* BaZn₂O₃ (barium zinc oxide) (No. 71), Zn(Ba): r²SCAN with HSE06 band edges (remark: further charges may be stable) photoluminescence linewidth at 300 K for recombination of a valence-band hole with the defect in charge state -2 0.66 eV
* InGa₇O₁₂ (indium gallium oxide) (No. 2), Mg(In): DD-RSH-CAM (remark: further charges may be stable) acceptor level (0/−1) above E_v 2.23 eV, acceptor level (0/−1) below E_c 3.19 eV
* La2Zn2O5 (Pnma), (010) surface, ending in half a plane of O over La, from the bulk band edges: r2SCAN conduction band minimum below the vacuum level 2.1 eV
* C1b MnPtSb(110), MnPtSb-terminated, with MnPtSb beneath: r2SCAN surface relaxation Δz of the outer Mn atoms (relative to the slab center, outward positive) -0.12 Å, surface relaxation Δz of the outer Pt atoms (relative to the slab center, outward positive) -0.18 Å, surface relaxation Δz of the outer Sb atoms (relative to the slab center, outward positive) 0.16 Å